Simulation summary

1. Ru_W-V_Se defect pair in a free-standing 2H-WSe2 monolayer: HSE06 most stable charge with Fermi level in mid gap 0.00 e, highest stable charge 1 e, lowest stable charge -1 e
2. Cl on S's site beside a vacancy of S in the same plane in free-standing monolayer 2H-WS2: rev-vdW-DF2 most stable charge with Fermi level in mid gap 0.00 e
3. Si on Mo's site in free-standing monolayer 2H-MoS2: HSE06 most stable charge with Fermi level in mid gap 0.00 e, highest stable charge 1 e, lowest stable charge -2 e
4. C_B next to an adsorbed H atom in freestanding single-layer h-BN: HSE06 most stable charge with Fermi level in mid gap 0.00 e, only stable charge 0.00 e
5. substitutional Y on the Se site in freestanding 2H-MoSe2 monolayer: r²SCAN+rVV10 most stable charge with Fermi level in mid gap 0.00 e
6. potassium ad-atom on a free-standing InSe sheet one layer thick: rev-vdW-DF2 most stable charge with Fermi level in mid gap 1 e
7. Br on Te's site in free-standing monolayer 2H-MoTe2: dielectric-dependent range-separated hybrid r²SCAN most stable charge with Fermi level in mid gap 1 e, highest stable charge 1 e, lowest stable charge -1 e